Simulation summary

Crystal & Symmetry & Functional & Shear modulus of elasticity [GPa] & Modulus of elasticity in tension [GPa] \\
\hline
NbAu3 & I4/mmm, no. 139 & r2SCAN & 48 & 132 \\
Ni2GaSi & P21, no. 4 & r2SCAN & 70 & 186 \\
Hf2Ta2N5 & C2/m, no. 12 & r2SCAN & 162 & 403 \\
Ba2In5As5 & Pnma & r2SCAN+rVV10 & 28 & 71 \\
Li3FeAl2O6 & Pna21, no. 33 & r2SCAN+U & 53 & 134 \\
Na5TaWSe8 & P-4 & r2SCAN+rVV10 & 7 & 20 \\
Zr3S4 & Cmmm, no. 65 & r2SCAN+rVV10 & 53 & 136 \\
MgAlTaWN4 & Pmn21, no. 31 & r2SCAN & 234 & 556 \\